According to vdW-DF-cx, Ba2Sr3CaO6 [#12] (remark: doubtful: it includes the strain energy of another functional's geometry) has an energy relative to the composition-weighted average of SrCaO2 and BaSrO2 in their P4/mmm forms of 0.208 meV per atom.